DFT results

With r2SCAN-D4//ωB97X-D3(BJ) (ωB97X-V for some structures), we obtain for the gas-phase oxidative addition Ru(cymene) + HBr → RuH(cymene)Br (cymene: p-cymene) (remark: the same calculation in ωB97M-V missed its lab check on activation energies; spin-contaminated) an activation enthalpy at 298 K (from separated reactants, singlet path) of -33.7 kJ/mol.

With PBEsol (partly with r2SCAN force constants) + T-matrix, we obtain for B on Hf's site in monoclinic HfO2 [P21/c] (charge -1, B relaxed off the site, like an interstitial beside a vacancy) (remark: not checked against measurements; the defect's scattering is probably a little low; a charged defect's resonance can depend on the cell's size; the host's anharmonic force constants fit less well than usual) a lowest resonant phonon-scattering frequency (sharp or broad, from the scattering phase shifts) of 4.3 THz.

Calculations on the etch step (*O)3SiF + Cl2(g) → (*O)2SiClF + *OCl (Cl2 breaking the Si-O back bond) on amorphous SiO$_{2}$ surface bearing 4.1 OH per square nanometer (at the Si that starts bonded to F at 1.59, O at 1.60, O at 1.63 and O at 1.63 Å, whose 1.63 Å bond breaks, 1.45 nm² cell) with transition-state theory on RPBE//r2SCAN+rVV10 (remark: r2SCAN+rVV10 missed its lab check on barriers; a lower path may exist; a spin crossing wasn't calculated; its electronic state is in doubt; one patch of a glass that a learned potential made; one site of one small amorphous model; the reference surface relaxed to a lower form; the surface is metastable, as it has a lower form) yield a log10 of the rate of crossing the barrier in s⁻¹ (from the gas at 1 Torr, per free site, 25 °C) of -51.1, a log10 of the rate of crossing the barrier in s⁻¹ (from the gas at 1 Torr, per free site, 250 °C) of -27.9 and a log10 of the rate of crossing the barrier in s⁻¹ (from the gas at 1 Torr, per free site, 600 °C) of -15.3.

With HSE, we obtain for a Si atom (bonded to 4 O at 1.60 to 1.63 Å; 2.9 Å from the defect's centre; 4.3 Å into the amorphous SiO2 from the interface) at an O vacancy (charge +2; 1.9 Å into the amorphous SiO2 from the interface) in a stack of o-phase Hf$_{0.5}$Zr$_{0.5}$O$_{2}$(100) on an amorphous SiO$_{2}$ layer (remark: one small model of the interface; the alloy is an ordered stand-in; includes a wider rearrangement of the stack; atoms move off their sites; the defect has rebonded away from its first site) an intrinsic-atomic-orbital (IAO) charge of Si (ground state) of 1.82 e.

With transition-state theory on RPBE//r2SCAN+rVV10, we obtain for the reaction H* + H* → H2(g) (recombinative desorption) at two neighbouring top atoms (Ga-H and Ga-H) on H-covered Al0.5Ga0.5N(0001) (H on three top atoms in four, 1.02 nm² cell) (remark: r2SCAN+rVV10 missed its lab check on barriers; one random arrangement of the alloy) a log10 of the rate constant of crossing the barrier in s⁻¹ (700 °C) of 2.8, a log10 of the rate constant of crossing the barrier in s⁻¹ (900 °C) of 4.9 and a log10 of the rate constant of crossing the barrier in s⁻¹ (1100 °C) of 6.3.

With HSE, we obtain for Al substituting for Si close to the interface of SiO$_{2}$ with the polar 4H-SiC surfaces (0.6 Å into the 4H-SiC from interface 1, the Si face, (0001), of 4H-SiC against SiO2, at a site bonded to 3 C + 1 O) (remark: one site in one model) a net spin moment (charge state 0) of 1 μB, a length of the Al atom's shortest bond, to O (charge state 0) of 1.738 Å, an intrinsic atomic orbital (IAO) charge of the Al atom (charge state 0) of 0.98 e and a largest Hirshfeld spin of one atom, on C (charge state 0) of 0.29 μB.

With HSE06 on r2SCAN geometries, we obtain for an O atom (bonded to 2 Ga and 2 Zn; to 2 Ga and 1 Zn without the defect; 3.61 Å from the defect) at interstitial H (charge -1; as H on metal; nearest metals Zn at 1.7 Å, Ga at 1.7 Å, Ga at 3.2 Å, Ga at 3.3 Å and Ga at 3.4 Å) in amorphous Ga-Zn oxide (Ga:Zn = 2:1) (remark: such values missed their lab check; a learned potential made the glass; usually not the lowest form at this charge; includes a lasting rearrangement of the glass) a quadrupole coupling C_Q of ¹⁷O of 3.92 MHz.

With r²SCAN, we obtain for TaAl$_{3}$ (tantalum trialuminide) [I4/mmm, no. 139] (D022 structure, in shear on (001) along [110], other stresses relaxed) (remark: past the first instability in r2SCAN) a stiffness of the softest long-wavelength acoustic wave (at 21% shear strain) of 12.7 GPa.